DFT results

According to DFT-r2SCAN, YCaSeS (#160) has a formation energy of -2.25 eV per atom.
According to PBEsol+D3(BJ), CuCaOS (#129) has a formation energy of -1.20 eV per atom.
According to MS-PBEl, GaCd$_{2}$AgS$_{4}$ (#6) has a formation energy of -0.44 eV per atom.
According to PET-MAD-S 1.6 (machine-learned potential), Cu$_{4}$Pd$_{5}$ (#139) has a formation energy of -0.09 eV per atom.
At the vdW-DF-cx level, ordered In$_{3}$P$_{0.5}$Sb$_{1.5}$Bi (#8) shows a formation energy of -0.01 eV per atom.
According to RPA@r2SCAN, InKSe$_{2}$ (#166) (remark: doubtful: it includes the strain energy of another functional's geometry) has a formation energy of -1.04 eV per atom.
According to DFT-HSE06, Mg2InSbO6 (R3) has a formation energy of -2.12 eV per atom.
According to DFT (LDA), Sb$_{8}$S$_{9}$ (#166) (remark: doubtful: it includes the strain energy of another functional's geometry) has a formation energy of -0.39 eV per atom.
At the DFT-HSE06 level, Ni$_{6}$TiGe (#123) shows a formation energy of -0.34 eV per atom.
At the DFT-PBEsol level, Y6HgIn5 (Cmmm) shows a formation energy of -0.57 eV per atom.
According to vdW-DF2, V$_{2}$Se$_{3}$ (#12) (remark: doubtful: it includes the strain energy of another functional's geometry) has a formation energy of -0.54 eV per atom.
At the DFT-PBEsol level, Cs3AlF6 (I4/mmm) shows a formation energy of -3.12 eV per atom.
According to HSE06+D3(BJ), HfH$_{2}$Se$_{2}$ (#12) (remark: doubtful: it includes the strain energy of another functional's geometry) has a formation energy of -0.87 eV per atom.
At the PET-OMAD-S (machine-learned potential) level, RuMo$_{2}$Nb$_{3}$ (#65) shows a formation energy of -0.19 eV per atom.
At the HSE06+D3(BJ) level, Sn$_{3}$Se$_{4}$Te$_{2}$ (#187) (remark: doubtful: it includes the strain energy of another functional's geometry) shows a formation energy of -0.10 eV per atom.
At the DFT-r2SCAN level, Cu2GaAlSe4 (Aem2) shows a formation energy of -0.63 eV per atom.
According to MACE-MPA-0 (machine-learned potential), PdNi$_{2}$ (#10) has a formation energy of 0.05 eV per atom.
According to PET-MAD-S 1.6 (machine-learned potential), Ag$_{8}$Ge (#139) has a formation energy of 0.07 eV per atom.
According to DFT (LDA), ordered NbPd$_{2}$In$_{0.5}$Ga$_{0.5}$ (#47) (remark: doubtful: it includes the strain energy of another functional's geometry) has a formation energy of -0.42 eV per atom.
At the PET-MAD-S 1.6+D3(BJ) (machine-learned potential) level, Fr$_{3}$HI$_{2}$ (#164) shows a formation energy of -1.26 eV per atom.
At the PET-MAD-S 1.6 (machine-learned potential) level, TlNaCdS2 (P2/c) shows a formation energy of -0.72 eV per atom.
According to HSE06+D3(BJ), SnNbHfS$_{6}$ (#163) (remark: doubtful: it includes the strain energy of another functional's geometry) has a formation energy of -1.12 eV per atom.
According to PET-OMat-S (machine-learned potential), CoVGe (#215) has a formation energy of -0.14 eV per atom.
According to SevenNet-0 (machine-learned potential), Ba2SrHf3O9 (P4/mmm) has a formation energy of -3.41 eV per atom.